{"compound": "MoRe", "space_group": "Pm-3m", "method": "r2SCAN meta-GGA", "ΔEf [eV atom⁻¹]": 0.07}
{"compound": "NaPd3H2", "space_group": "P4/mmm", "method": "r2SCAN meta-GGA", "ΔEf [eV atom⁻¹]": -0.14}
{"compound": "Li5NiN2", "space_group": "Pmmm", "method": "r2SCAN meta-GGA", "ΔEf [eV atom⁻¹]": -0.40}
{"compound": "NaSr2Pt2", "space_group": "Immm", "method": "r2SCAN meta-GGA", "ΔEf [eV atom⁻¹]": -0.66}
{"compound": "Lu2SnO2", "space_group": "I4/mmm", "method": "r2SCAN+rVV10", "ΔEf [eV atom⁻¹]": -2.78}
{"compound": "Th5P6", "space_group": "C2/m", "method": "r2SCAN meta-GGA", "ΔEf [eV atom⁻¹]": -1.51}
{"compound": "Hf2Zr3NiBi3", "space_group": "P63/mcm", "method": "r2SCAN meta-GGA", "ΔEf [eV atom⁻¹]": -0.40}
{"compound": "Bi2AlReO8", "space_group": "Pm", "method": "r2SCAN meta-GGA", "ΔEf [eV atom⁻¹]": -1.87}
{"compound": "antiperovskite Ti3InC", "method": "r2SCAN meta-GGA", "ΔEf [eV atom⁻¹]": -0.65}
{"compound": "Ti2BN", "space_group": "Cmcm", "method": "r2SCAN+rVV10", "ΔEf [eV atom⁻¹]": -1.50}
{"compound": "Cs2TlSb3O6", "space_group": "C2", "method": "r2SCAN+rVV10", "ΔEf [eV atom⁻¹]": -1.51}
{"compound": "Na2Li16Sb", "space_group": "P-3m1", "method": "r2SCAN meta-GGA", "ΔEf [eV atom⁻¹]": -0.09}